Calculated properties

Calculations on an iron substitutional on hafnium (Fe$_{Hf}$) in Hf$_{2}$ON$_{2}$ (P1) (site 1a at 0.04 0.25 0.78, in the growth that favours it most) with r²SCAN with HSE06 band edges (remark: further charges may be stable) yield a formation energy at the VBM for charge state +2 of 3.19 eV, a formation energy at the VBM for charge state +1 of 2.72 eV, a formation energy at the VBM for charge state 0 of 3.23 eV, a formation energy at the VBM for charge state -1 of 4.36 eV, a formation energy at the VBM for charge state -2 of 6.28 eV and a formation energy at the VBM for charge state -3 of 9.48 eV.